Ru₃Zr₂SbAs (space group R3m, No. 160) | revTPSS | theoretical least direct gap 0.49 eV
Zn₃CrN₄ (zinc chromium nitride) (space group Pmn2₁, No. 31) | HSE | theoretical least direct gap 2.56 eV